Simulation summary

crystal & symmetry & case & method & remark & result \\
\hline
a-InGaZnO$_4$ (6.9 OH/nm²) & - & In atom (bonded to 2 O of the surface) of intact adsorbed InCp, θ = 0.86 nm⁻² & r2SCAN on r2SCAN+rVV10 geometries & one small patch, and a learned potential made the glass; the surface is metastable, as it has a lower form; partly dissociated, with a bond stretched by over 18% & Bader charge of In (ground state) 0.72 e; Bader charge of In (with the core hole, counting its charge) 1.32 e; adsorbate's gain of Bader electrons with the core hole (which overstates the charge transfer) 0.24 \\
melonite (nickel ditelluride) & - & at the r2SCAN equilibrium geometry & LAK & without dispersion, so weakly bound layers or chains may lie too far apart & mean Fermi velocity 6.64 ×10⁵ m/s \\
Al$_3$Nb (niobium trialuminide) & I4/mmm, tetragonal & Mg atom occupying an Al lattice site (MgAl), Al on 2b sites, Al3Ti prototype (D0_22) & r2SCAN + defect scattering theory & not checked against measurements; only the initial slope, as a whole at.% may add far less; may not be converged with the cell's size & residual resistivity in the dilute limit (averaged over directions) 16.1 μΩ cm per at.%; residual resistivity in the dilute limit (along a) 15.8 μΩ cm per at.%; residual resistivity in the dilute limit (along c) 16.6 μΩ cm per at.% \\
the aqueous cleavage of the Ge-O bond of Ge(OH)3-OH by HF & - & 3 further explicit waters, etchant at 1 mol/L, associative path & r2SCAN-D4/SMD//B3LYP-D4 & this method missed its lab check & Gibbs energy of the product complex relative to the separated reactants (25 °C) -5.6 kJ/mol \\
β-Si$_3$N$_4$(0001) with 6.0 NH$_2$/nm² and 6.0 NH/nm² & - & band of the antisymmetric Si-N stretch of NH bonded to two Si (one mode per cell) at the reacting site before the step N-H* + MoCl5 → N-MoCl4* + HCl, A$_{cell}$ = 1.5 nm² & r2SCAN+rVV10 & less sure, as it couples to atoms that were held & share of the named motion in the band 62 % \\
hydroxylated monoclinic HfO$_2$(001) surface (7.6 bridging OH/nm²) & - & Cl atom (in Cl4Ta; bonded to Ta; one of 2 alike) of the adsorbed product of the step O-H* + TaCl5 → O-TaCl4* + HCl, θ = 0.95 nm⁻² & r2SCAN ΔSCF on r2SCAN+rVV10 geometries & its lab check passed, but had no case like this; the product may have lower forms & core-level Cl 2p3/2 binding energy (from the vacuum level of the adsorbate-free surface, calibrated to one measured line) 203.81 eV \\
amorphous indium gallium zinc oxide with an atomic ratio of In:Ga:Zn = 5:1:6 & - & O atom (bonded to 2 In and 2 Zn; 3.20 Å from the defect) at an O vacancy (charge +2; the missing O was bonded to 1 In and 3 Zn; nearest metals Zn at 2.0 Å, In at 2.3 Å, Zn at 2.4 Å, Zn at 2.5 Å and In at 3.6 Å) & DFT (r2SCAN) & not checked against measurements; a learned potential made the glass; without the cell's charged background, about 0.2 eV higher per unit of positive charge; with the core hole its sign may differ & initial-state O 1s binding-energy shift (relative to its element's mean in the defect-free film) 0.07 eV; initial-state O 1s binding-energy shift (relative to the same atom without the defect) 0.22 eV \\
monolayer MoS2 on a polar monolayer of α-In2Se3-type Al2Se3 & - & 2×2 on √3×√3 cells, rotated by 30°, the polar layer strained to fit, the polar layer's dipole away from MoS2, which lies on its sixfold side & optB86b-vdW & not checked against measurements & valence band offset (MoS2's edge minus the polar layer's) 0.277 eV; valence band edge of MoS2 relative to the vacuum below the polar layer -4.220 eV; conduction band offset (MoS2's edge minus the polar layer's) 0.611 eV; conduction band edge of MoS2 relative to the vacuum below the polar layer -2.454 eV \\